Within DFT (r2SCAN), jagüéite (Pd3Cu2Se4) is found to have a mean atomic volume of 17.8 Å³ per atom.

Ti on Sn's site in Be2Sn2AsP3 in C2 was studied in the study of a defect in HSE06 (with r2SCAN's lattice and size correction), where its HSE06 defect acceptor level above the VBM equals 0.81 eV and its HSE06 energy separation between the deepest defect level and the nearest band edge equals 0.66 eV.

Nb at infinite dilution in Zr2Hf2N3 in No. 12 was studied in DFT (r2SCAN), where its Nb solution enthalpy equals 0.64 eV, its Nb solution enthalpy at saturation equals 0.64 eV and its Nb impurity relaxation volume Ω_rel equals -2.3 Å3.

clinopyroxene MgGeO3 was studied in hybrid DFT (HSE06), where its ΔEf equals -2.22 eV/atom. As measured, MgGeO3 (phase not stated) has a formation enthalpy of -1208.3 kJ/mol (298 K).